Within MACE-MPA-0 (machine-learned potential), N2 Ru1 Ta1 [Pmma, orthorhombic] is found to have a lowest optical phonon at the zone centre (negative if imaginary) of -31.17 cm⁻¹.
Ag1 S2 Y1 [C2, monoclinic] was studied in GGA-PBEsol, where its lowest optical phonon at the zone centre (negative if imaginary) equals 53.07 cm⁻¹, its mean electronic relative permittivity equals 8.133, its mean lattice thermal conductivity at 300 K equals 1.489 W/(m K), its mean lattice thermal conductivity at 300 K with a single isotope of each element equals 1.491 W/(m K) and its long-wavelength refractive index (mean over directions) equals 2.852.
B19 MoPt was studied in PET-OMAD-S (machine-learned potential), where its lowest optical phonon at the zone centre (negative if imaginary) equals 95.49 cm⁻¹.
Within r²SCAN+D3(BJ), Br1 C1 N1 [Pmmn, orthorhombic] (under 4 GPa) is found to have a lowest optical phonon at the zone centre (negative if imaginary) of 80.66 cm⁻¹.
Within HSE06+D3(BJ), Sc2CF2 [P-3m1] is found to have a lowest optical phonon at the zone centre (negative if imaginary) of 197.4 cm⁻¹.
Within r²SCAN, Zn4SeS2Te [I-4] (+2% biaxial strain in the (100) plane, other dimensions held) is found to have a lowest optical phonon at the zone centre (negative if imaginary) of 75.65 cm⁻¹, a mean electronic relative permittivity of 6.375 and a long-wavelength refractive index (mean over directions) of 2.525.
Au1 Hf1 Mn1 Ti1 [P4mm, tetragonal] (constrained to the HfTiMnNi lattice) was studied in GGA-PBEsol, where its lowest optical phonon at the zone centre (negative if imaginary) equals 121.0 cm⁻¹.
H6 Hf1 K2 [P-62m, hexagonal] (biaxial ε∥ = +1.5%, (0001) plane) was studied in r²SCAN, where its lowest optical phonon at the zone centre (negative if imaginary) equals 81.90 cm⁻¹, its mean electronic relative permittivity equals 3.488, its long-wavelength refractive index (mean over directions) equals 1.868 and its birefringence (extraordinary less ordinary index) equals 0.175.
FeSi-type PtAl (biaxial ε∥ = -0.8%, (111) plane) was studied in r²SCAN, where its lowest optical phonon at the zone centre (negative if imaginary) equals 100.5 cm⁻¹.
Within GGA-PBEsol, As1 Cu1 Te1 [P-3m1, trigonal] is found to have a lowest optical phonon at the zone centre (negative if imaginary) of 38.70 cm⁻¹.
Ir3 La1 Pt2 [P6/mmm, hexagonal] was studied in PET-OMat-S (machine-learned potential), where its lowest optical phonon at the zone centre (negative if imaginary) equals 42.16 cm⁻¹.
Within PET-MAD-S 1.6 (machine-learned potential), LiZrNO [P-6m2] is found to have a lowest optical phonon at the zone centre (negative if imaginary) of 257.6 cm⁻¹, a mean lattice thermal conductivity at 300 K of 23.97 W/(m K), a lattice thermal conductivity across the c axis at 300 K of 18.26 W/(m K), a lattice thermal conductivity along the c axis at 300 K of 35.39 W/(m K) and a mean lattice thermal conductivity at 300 K with a single isotope of each element of 24.52 W/(m K).
Mn1 Ti2 V3 [R-3m, rhombohedral] was studied in HSE, where its lowest optical phonon at the zone centre (negative if imaginary) equals 176.9 cm⁻¹.
Within HSE, Ba4 In1 Mg1 [P4/mmm, tetragonal] is found to have a lowest optical phonon at the zone centre (negative if imaginary) of 25.36 cm⁻¹.
Within r²SCAN+rVV10, Ge3 Se1 Sn1 Te3 [Pm, monoclinic] (biaxial ε∥ = -0.5%, (001) plane) is found to have a lowest optical phonon at the zone centre (negative if imaginary) of 24.60 cm⁻¹.
Within GGA-PBEsol, Ca1 Co2 Sb1 Si1 [I4mm, tetragonal] (biaxial ε∥ = +2.4%, (001) plane) is found to have a lowest optical phonon at the zone centre (negative if imaginary) of 134.5 cm⁻¹.